Computed values

MoRu2Ni, (100) film, about 8 Å thick ({11-20} on the underlying hexagonal axes), with Cu for the outermost Ni
functional: DFT-PBEsol
mean NN distance: 2.555 Å
vertical distance between the top and bottom atoms: 6.712 Å
substituent–host nearest-neighbor distance in the film: 2.538 Å

HfTaS2Se2 (C2/m), sheet, 2 layers
functional: r2SCAN+D3(BJ)
mean NN distance: 2.531 Å
vertical distance between the top and bottom atoms: 9.465 Å
average interlayer spacing: 6.153 Å

SrPtAl2Si (I4mm), (100) surface, 6.3 Å film
functional: DFT-r2SCAN
mean NN distance: 2.639 Å
separation of the film's two opposite outermost atomic planes: 4.368 Å
minimum distance between any two atoms: 2.471 Å

(100)-oriented HfNi₇As₂ surface (I4/mmm), 5.6 Å film
functional: DFT-r2SCAN
mean NN distance: 2.358 Å
separation of the film's two opposite outermost atomic planes: 3.956 Å
minimum distance between any two atoms: 2.262 Å

(101)-oriented scheelite-type lutetium orthovanadate surface (I4₁/a), 13.5 Å film
functional: DFT-HSE06
mean NN distance: 1.787 Å
separation of the film's two opposite outermost atomic planes: 12.78 Å
minimum distance between any two atoms: 1.653 Å

(110)-oriented Rh₅Cu surface (P4/mmm), 7.6 Å film
functional: DFT-r2SCAN
mean NN distance: 2.593 Å
separation of the film's two opposite outermost atomic planes: 5.610 Å
minimum distance between any two atoms: 2.576 Å

(100)-oriented SrCo₂Ga₂ surface (I4/mmm), 8.3 Å film
functional: DFT-r2SCAN
mean NN distance: 2.489 Å
separation of the film's two opposite outermost atomic planes: 6.805 Å
minimum distance between any two atoms: 2.341 Å

(010)-oriented Sc₃AsTe₂ surface (C2/c), 12.0 Å film
functional: DFT-r2SCAN
mean NN distance: 2.768 Å
separation of the film's two opposite outermost atomic planes: 10.73 Å
minimum distance between any two atoms: 2.667 Å

(10-10)-oriented Sc₃Pt₂Ga₃ surface (P-62m), 18.3 Å film
functional: DFT-r2SCAN
mean NN distance: 2.716 Å
separation of the film's two opposite outermost atomic planes: 16.60 Å
minimum distance between any two atoms: 2.665 Å

Ru5AuGa6 (Immm), (001) surface, 19.1 Å film
functional: DFT-r2SCAN
mean NN distance: 2.563 Å
separation of the film's two opposite outermost atomic planes: 17.39 Å
minimum distance between any two atoms: 2.497 Å

SrY3In2 (Pmc21), (110) surface, 14.0 Å film
functional: DFT-PBEsol
mean NN distance: 3.161 Å
separation of the film's two opposite outermost atomic planes: 12.45 Å
minimum distance between any two atoms: 3.029 Å

(100)-oriented PtAu₃ surface (I4/mmm), 8.2 Å film
functional: DFT-r2SCAN
mean NN distance: 2.800 Å
separation of the film's two opposite outermost atomic planes: 6.386 Å
minimum distance between any two atoms: 2.753 Å

CaZn (Pm-3m), (110) surface, 20.4 Å film
functional: DFT-r2SCAN
mean NN distance: 3.093 Å
separation of the film's two opposite outermost atomic planes: 18.21 Å
minimum distance between any two atoms: 3.006 Å

(11-20)-oriented ordered Cd₀.₆Zn₀.₄S₀.₄Se₀.₆ surface (R3m), 8.2 Å film
functional: DFT-HSE06
mean NN distance: 2.440 Å
separation of the film's two opposite outermost atomic planes: 7.052 Å
minimum distance between any two atoms: 2.273 Å

MgScNi (Cmcm), (001) surface, 7.5 Å film
functional: DFT-r2SCAN
mean NN distance: 2.558 Å
separation of the film's two opposite outermost atomic planes: 5.764 Å
minimum distance between any two atoms: 2.440 Å

Mn2FeGa, (110) film, about 8 Å thick, with Al for the outermost Ga
functional: DFT-PBEsol
remark: doubtful
mean NN distance: 2.383 Å
vertical distance between the top and bottom atoms: 6.345 Å
substituent–host nearest-neighbor distance in the film: 2.456 Å

CaMg5Se6 (C2/m), (010) surface, 5.9 Å film
functional: DFT-HSE06
mean NN distance: 2.703 Å
separation of the film's two opposite outermost atomic planes: 4.098 Å
minimum distance between any two atoms: 2.634 Å

(010)-oriented V₃W₂Mo₃ surface (Immm), 4.4 Å film
functional: DFT-r2SCAN
mean NN distance: 2.476 Å
separation of the film's two opposite outermost atomic planes: 2.241 Å
minimum distance between any two atoms: 2.379 Å

NbCoTe2 (Cmce), sheet, 2 layers
functional: r2SCAN+D3(BJ)
mean NN distance: 2.532 Å
vertical distance between the top and bottom atoms: 12.00 Å
average interlayer spacing: 7.326 Å

(010)-oriented strontium tellurate surface (P2/c), 12.1 Å film
functional: DFT-HSE06
mean NN distance: 1.980 Å
separation of the film's two opposite outermost atomic planes: 10.38 Å
minimum distance between any two atoms: 1.823 Å

(100)-oriented Lu₂TlF₇ surface (Cmmm), 6.9 Å film
functional: DFT-HSE06
mean NN distance: 2.214 Å
separation of the film's two opposite outermost atomic planes: 6.304 Å
minimum distance between any two atoms: 2.075 Å

(100)-oriented MgPtPd₄ surface (Cmmm), 7.8 Å film
functional: DFT-r2SCAN
mean NN distance: 2.701 Å
separation of the film's two opposite outermost atomic planes: 5.883 Å
minimum distance between any two atoms: 2.681 Å

(010)-oriented titanium monosilicide surface (Cmcm), 4.7 Å film
functional: DFT-r2SCAN
mean NN distance: 2.514 Å
separation of the film's two opposite outermost atomic planes: 2.178 Å
minimum distance between any two atoms: 2.514 Å

RuCoNiAl, slab cut parallel to the (100) plane, about 7 Å thick, with Ir for the outermost Al
functional: DFT-PBEsol
mean NN distance: 2.480 Å
vertical distance between the top and bottom atoms: 5.389 Å
substituent–host nearest-neighbor distance in the film: 2.471 Å